Simulation summary

PBEsol ΔSCF on r2SCAN geometries run on germanium, pair made of a substitutional Ga atom and a H interstitial defect (Ga_Ge–H_i), at the measured lattice, charge 0, atom: Ge with 1 H at 1.58 Å and 3 Ge at 2.43 Å, 1.6 Å from the defect (remark: such values missed their lab check; one k-point can split like atoms by about 0.3 eV) finished: Ge 2p core-level shift relative to the perfect crystal = 0.27 eV
PBEsol run on Cu3 cluster on H-terminated Si(111) (one H per top Si atom), lowest-energy isomer identified, without surface reaction (remark: the same calculation in r2SCAN+rVV10 missed its lab check; rests on an intact structure that is metastable against reacting with the surface) finished: formation energy per atom relative to the bulk metal = 1.58 eV, cluster binding energy per atom with respect to atoms in vacuum (> 0 if bound) = 2.49 eV
r2SCAN+rVV10//PBE0-D3(BJ) run on the gas-phase reaction Rh(CH2CHCH2)3 → Rh(CH2CHCH2) + CH2CHCH2CH2CHCH2 (remark: not checked against measurements) finished: ΔH_rxn at 298 K = 260.4 kJ/mol
r2SCAN run on amorphous In-Ga oxide (In:Ga = 2:1), In atom (neighbours O at 2.09, 2.10, 2.17 and 2.26 Å; H at 1.77 Å; nearest metal In at 3.24 Å; 1.77 Å from the defect) at an O vacancy holding one H (charge +1; as H on metal; the missing O was bonded to 2 In and 1 Ga; nearest metals In at 1.9 Å, In at 2.1 Å, Ga at 2.6 Å, Ga at 3.1 Å and Ga at 3.3 Å) (remark: not checked against measurements; a learned potential made the glass; without the cell's charged background, about 0.2 eV higher per unit of positive charge; with the core hole its sign may differ) finished: In 1s BE shift (initial state only) vs. mean In BE of the defect-free film = 0.26 eV, In 1s binding energy shift without final-state effects, relative to the same atom in the absence of the defect = 0.39 eV